Calculated properties

monoclinic Sn$_{3}$O$_{4}$(100) slab [P2$_{1}$/c] by r2SCAN+rVV10 -> γ$_{surf}$ 0.2 J/m²
rhombohedral Ba$_{3}$SeO$_{6}$(11$\bar{2}$0) slab [R$\bar{3}$] by r2SCAN+rVV10 -> γ$_{surf}$ 0.8 J/m²
triclinic Ag$_{8}$Hg$_{3}$Sn$_{4}$TaSe$_{16}$(10$\bar{1}$) slab [P1] by r2SCAN+rVV10 -> γ$_{surf}$ 0.3 J/m²
triclinic Mn$_{4}$Fe$_{3}$Al$_{2}$(111) slab [P$\bar{1}$] by r2SCAN -> γ$_{surf}$ 1.9 J/m²
monoclinic AuGe$_{2}$Si$_{21}$O$_{48}$(201) slab [C2] by r2SCAN -> γ$_{surf}$ 1.4 J/m²
hexagonal Cu$_{2}$HfGa(0001) slab [P6$_{3}$/mmc] by r2SCAN -> γ$_{surf}$ 2.0 J/m²
tetragonal Nb$_{3}$Ga$_{2}$(221) slab [P4/mbm] by r2SCAN -> γ$_{surf}$ 2.4 J/m²
orthorhombic SrIn$_{2}$S$_{4}$(010) slab [Pnma] by r2SCAN+rVV10 -> γ$_{surf}$ 0.8 J/m²
hexagonal Sr$_{2}$NiGe$_{3}$(11$\bar{2}$1) slab [P6/mmm], no spin by r2SCAN -> γ$_{surf}$ 0.9 J/m²
defect chalcopyrite ZnGa$_{2}$Te$_{4}$(110) slab [I$\bar{4}$] by r2SCAN+rVV10 (remark: may be polar) -> γ$_{surf}$ 0.6 J/m²
tetragonal Ta$_{5}$W$_{4}$(001) slab [I4/mmm] by r2SCAN -> γ$_{surf}$ 2.9 J/m²
orthorhombic W$_{3}$Mn$_{3}$B$_{4}$(013) slab [Amm2] by r2SCAN -> γ$_{surf}$ 3.1 J/m²
triclinic Mg$_{3}$Al$_{4}$Mo(HPO$_{4}$)$_{4}$(PO$_{4}$)$_{4}$·8H$_{2}$O(010) slab [P1] by r2SCAN -> γ$_{surf}$ 0.8 J/m²
orthorhombic PdPS(100) slab [Pbcn] by r2SCAN+rVV10 -> γ$_{surf}$ 0.2 J/m²
orthorhombic Y$_{3}$Sn$_{4}$(001) slab [Cmcm] by r2SCAN (remark: perhaps lowered by a distortion) -> γ$_{surf}$ 0.8 J/m²
monoclinic Zr$_{6}$As$_{2}$O(20$\bar{1}$) slab [C2/m] by r2SCAN -> γ$_{surf}$ 1.7 J/m²
Ta2Ga [I4/mcm], (332) surface by r2SCAN -> γ$_{surf}$ 2.6 J/m²
monoclinic Li$_{4}$Fe$_{3}$Cr$_{3}$Sb$_{2}$O$_{16}$(100) slab [Cm] by r2SCAN -> γ$_{surf}$ 1.0 J/m²
TbPt2Cu3 [P6/mmm], (0001) surface by r2SCAN -> γ$_{surf}$ 1.7 J/m²
W5Si3 [I4/mcm], (001) surface by r2SCAN -> γ$_{surf}$ 2.4 J/m²
orthorhombic Ti$_{4}$N(201) slab [Cmmm] by r2SCAN+rVV10 -> γ$_{surf}$ 2.3 J/m²
tetragonal ZnSnBi$_{2}$(110) slab [I$\bar{4}$2d] by r2SCAN+rVV10 -> γ$_{surf}$ 0.5 J/m²
tetragonal Sc$_{2}$TiPt$_{3}$(213) slab [P4/mmm] by r2SCAN -> γ$_{surf}$ 1.5 J/m²
orthorhombic K$_{2}$HfSe$_{3}$(110) slab [Cmc2$_{1}$] by r2SCAN+rVV10 -> γ$_{surf}$ 0.3 J/m²